Within LAK on r2SCAN geometries, an O atom (bonded to 1 In and 3 Zn; 3.57 Å from the defect) at interstitial H (charge +1; as a hydroxyl; nearest metals Zn at 2.4 Å, Zn at 2.4 Å, Zn at 2.5 Å, Zn at 2.5 Å and In at 3.0 Å) in a-InZnO (In:Zn = 1:3) (remark: such values missed their lab check; a learned potential made the glass; includes a lasting rearrangement of the glass) is found to have a ¹⁷O quadrupole coupling C_Q (eQV_zz/h) of -3.37 MHz.
Ru2/4H-SiC(0001):H (one H on each top-layer Si) (lowest-energy isomer located, incl. any surface reaction) was studied in HSE06+D3(BJ)//r2SCAN+rVV10 (remark: the same calculation in r2SCAN+rVV10 missed its lab check; it reacts with the surface, and a lower structure may well be missing), where its cluster binding energy per atom vs. separated adatoms on the surface (positive = bound) equals 0.55 eV.
Within r2SCAN+rVV10, Sr-substituted polar orthorhombic Hf0.5Zr0.5O2 with Sr on 3.12% of cation sites and 1.56% of the O sites vacant to compensate it ((111) film, +3% biaxial strain, one Zr16Hf15SrO63 SQS, lowest-barrier unconstrained switching path found, 32 f.u.) (remark: the saddle is unconfirmed) is found to have a transition-state cell volume normalised by the number of cation sites of 34.48 Å^3 and a calculated VBM–CBM gap (at the transition state) of 4.44 eV.
An O atom (neighbours Ga at 1.87 Å (which has 4 O), Ga at 2.06 Å (5 O), In at 2.12 Å (6 O)) in a-InGaO (In:Ga = 1:5) (pristine, quenched model 4, 1 eV broadening, energies calibrated against the measured ZnO peak) was studied in r2SCAN with half a core hole (remark: not checked against measurements; a learned potential made the glass), where its O K-edge XANES peak height (absolute cross section, peak 1 of 3) equals 1.26 Mb, its O K-edge absorption cross section at the 2nd of 3 peaks equals 0.76 Mb and its σ_peak (O K-edge XAS, peak 3 of 3) equals 1.06 Mb.
Within r2SCAN on r2SCAN+rVV10 geometries, an F atom (bonded to S, and to Zr of the surface) of intact adsorbed SF6 on clean (-111)-oriented monoclinic ZrO2 surface (θ = 0.75 nm⁻²) is found to have a Bader charge on F in the ground state of -0.69 e.
Within r2SCAN+rVV10, the etch step (*O)2SiF2 + Cl(g) → (*O)SiClF2 + *O• (Cl• breaking the Si-O back bond, from the Si side) on amorphous SiO2 with 4.1 F/nm² (starting geometry around one Si atom: Si-F bonds of 1.56 and 1.58 Å, Si-O bonds of 1.60 and 1.61 Å, in a cell of 1.45 nm²) (remark: one patch of a glass that a learned potential made; one site of one small amorphous model; the surface is metastable, as it has a lower form) is found to have a Bader atomic charge of the reacting oxygen atom in the transition-state structure of -1.02 e, a Bader atomic charge of the reacting silicon atom in the transition-state structure of 3.32 e and a Bader atomic charge of the reacting chlorine atom in the transition-state structure of -0.72 e.
An O atom (bonded to 1 In, 1 Ga and 1 Zn; to 2 In, 1 Ga and 1 Zn without the defect; 3.57 Å from the defect) at an O vacancy with one H 2.7 Å away (charge -1; as H on metal; the missing O was bonded to 1 Ga and 2 Zn; the metals nearest to the vacant site are Ga at 1.4 Å, Zn at 1.8 Å, Ga at 2.9 Å, Zn at 3.4 Å and Ga at 3.7 Å) in InGaZnO4 in a low-density amorphous state at 5.53 g/cm³ was studied in HSE06 on r2SCAN geometries (remark: such values missed their lab check; a learned potential made the glass; metals trap two of the electrons, and in HSE06 such forms are almost never as stable as charge +1), where its ¹⁷O quadrupole coupling C_Q (eQV_zz/h) equals 4.08 MHz.
SiH3N(CH3)2 adsorbed on Si-terminated PtSi(011) (axes b < a < c) precovered with 5.1 F per nm² (1.58 nm² cell) was studied in r2SCAN+rVV10//rev-vdW-DF2 (remark: the same calculation in rev-vdW-DF2 missed its lab check on clean surfaces), where its adsorbate binding energy (negative = attractive) equals -0.79 eV and its adsorption energy penalty vs. the clean surface (positive = weaker binding) equals 0.84 eV.
Within PBE0-D3(BJ)/SMD//B3LYP-D4 with 12 explicit outer waters, the one-electron reduction of aqueous [Ni(NH3)6]³⁺ to [Ni(NH3)6]²⁺ (remark: the method's mean absolute error on like measurements is 0.19 V) is found to have an E⁰ vs. standard hydrogen electrode of 1.44 V.
Within DD-PBE0, interstitial O in amorphous Ga-Zn oxide (Ga:Zn = 1:2) (remark: a learned potential made the glass; not checked against measurements; it may sooner change its charge at some sites; a lower hop is often missed) is found to have a standard deviation over sites of the lowest single-hop barrier (charge -2, the spare oxide ion moves on) of 0.38 eV.
Au on Al's site in YAl3N4 in Cm (an ordered alloy, on the 2a site with 4 N neighbours at a mean 1.96 Å) was studied in DD-RSH-CAM (remark: spin-orbit coupling matters here, and is left out; less sure for a partly filled d or f shell; the carriers may be the host's own; a charge may not be stable), where its (+3/+4) transition level above the valence band equals 0.75 eV and its (+3/+4) transition level below the conduction band equals 3.51 eV.
An H that isn't a hydroxyl's at an O vacancy holding one H (charge 0; with one electron trapped on metals) in amorphous Ga-Zn oxide (Ga:Zn = 5:1) was studied in HSE06 on r2SCAN geometries (remark: not checked against measurements; a learned potential made the glass; such forms are almost never the stable ones; some sites may ionize in a larger cell; some sites aren't minima in HSE06), where its ⟨a_iso(¹H)⟩ over 32 sites equals 88 MHz, its minimum isotropic ¹H HFCC across 32 sites equals -1.0 MHz, its highest ¹H isotropic hyperfine coupling A_iso among 32 sites equals 266 MHz, its 1σ scatter of the ¹H Fermi contact coupling over 32 sites equals 81 MHz, its mean isotropic hyperfine coupling constant of ¹H over the 5 sites bonded to 1 Ga equals 24 MHz and its mean isotropic hyperfine coupling constant of ¹H over the 16 sites bonded to 2 Ga equals 92 MHz.
The removal of one surface atom as SrCl2(g) on TiO2-terminated (001) surface of tetragonal SrTiO3, bare before adsorbing 7.4 HCl per nm² (1.21 nm² supercell) was studied in rev-vdW-DF2//r2SCAN+rVV10 (remark: not checked against measurements; a rebuilt layer, which a real surface needn't reach; an upper bound), where its energy required for removal at the least strongly held site found, any ligands being taken from the surface equals 3.53 eV.
Within HSE06, Y on Hf's site in HfO2 in Pca21 (charge +1, spin 1, about C1 symmetry, nucleus: O with 3 Hf at 2.13 to 2.27 Å and 1 O at 2.33 Å, with the most spin) (remark: a lower, rearranged state exists; the defect's images may have set the spin's place; the electron may be partly the host's own) is found to have a ¹⁷O isotropic hyperfine coupling constant of -27.4 MHz, an electron–nuclear dipolar coupling constant T for ¹⁷O (A∥ = A_iso + 2T) of -45.4 MHz, a ¹⁷O CQ of -8.85 MHz, a quadrupolar asymmetry parameter ηQ of 0.05, a Voronoi atomic spin population ρ of 0.581 electrons and a net s-electron spin within the atom's projector augmented-wave sphere of 0.011 electrons.
Within HSE06, the H–C complex (H(i)–C(O)) in alpha-Al2O3 (spin-polarized, total moment 0 μB at charge state +1 and 1 μB at charge state 0) is found to have a (0/+1) donor level above the valence band of 2.57 eV and a (0/+1) donor level below the conduction band of 5.55 eV.
Within r2SCAN molecular dynamics, one impact of a neutral 25 eV Ar atom on bare Ge(100), with buckled dimers (p(2×2)) (incident along the normal, on a line that passes 1.00 Å from Ge 1.6 Å below the top and 1.57 Å from Ge 3.0 Å below the top, slab at 0 K, depths below the host's highest atom, negative above it) (remark: one trajectory, not a mean) is found to have a kinetic energy of the projectile at t = 1.2 fs of 25.03 eV, a kinetic energy of the projectile at t = 7.1 fs of 24.99 eV, a kinetic energy of the projectile at t = 13 fs of 24.64 eV, a kinetic energy of the projectile at t = 19 fs of 23.14 eV, a kinetic energy of the projectile at t = 25.4 fs of 18.84 eV and a kinetic energy of the projectile at t = 32.9 fs of 11.26 eV.